First-principles data

According to HISS, CrGaSe₃ (chromium gallium selenide) (space group P2₁/m, no. 11) has a calculated band-gap energy of 1.7 eV. According to hybrid DFT (HSE06), a (1 1 0)-oriented surface of Rh-Ni compound RhNi₄ (space group I4/m, no. 87) (4.0 Å film) (remark: doubtful) has a WF of 4.1 eV. At the OFR2 level, Ti₂WSi₂ (titanium tungsten silicide) (space group P4/mbm, no. 127) shows a formation energy per atom of -0.7 eV/atom. At the DFT (PBEsol) level, the V-W-Sn compound VW₄Sn (space group Amm2, no. 38) shows a density of states within about 0.4 eV of the Fermi energy of 0.696 states/eV per atom and an alloy formation enthalpy from the Cmmm parent compounds V₅Sn and W₅Sn of 16.85 meV/atom. According to vdW-DF-C09, As substituting for Bi in Pd3Bi3Sb (space group R-3) (1 in 12) has a density of states within about 0.4 eV of the Fermi energy of 0.468 states/eV per atom. According to MACE-MPA-0 (machine-learned potential), the Ga_Zn defect in ordered Cd₀.₈Zn₀.₂O (space group R3m, no. 160) (1 in 4) has a substitutional energy of -1.2 eV. At the DFT (r2SCAN) level, the (010) surface of Pb2HgS2I2 (space group C2/m) (4.4 Å film) shows an E_surf of 0.2 J/m2. According to DFT (LDA), the Pd-Ni-Pt compound Pd₄NiPt₄ (space group I4/mmm, no. 139) has a calculated band-gap energy of 0.0 eV. According to PBEsol+DMFT, a (100) thin film of Ni₂Si (nickel silicide) (about 8 Å thick, with Pt for the outermost Ni) has a long-time d-shell moment in the paramagnet (maximum over sites) of 0.043 μ_B, a maximum instantaneous local moment of a d shell of 0.974 μ_B and a quasiparticle mass enhancement of 1.153. According to DFT (r2SCAN), a (101̄0)-oriented surface of Ta-W-Mo compound Ta₄W₂Mo₃ (space group P3̄m1, no. 164) (3.9 Å film) has a WF of 4.2 eV. At the MACE-MPA-0 (machine-learned potential) level, Na₂CuN (sodium copper nitride) (space group P4/mmm, no. 123) shows a mean atomic volume of 22 Å3/atom. At the hybrid DFT (HSE06) level, a (0 1 0)-oriented surface of CdHgZnSe₃ (cadmium mercury zinc selenide) (space group Cm, no. 8) (4.2 Å film) shows a mean nearest-neighbour distance of 2.458 angstrom, a geometric slab thickness excluding atomic radii of 2.535 angstrom and a shortest interatomic contact of 2.381 angstrom.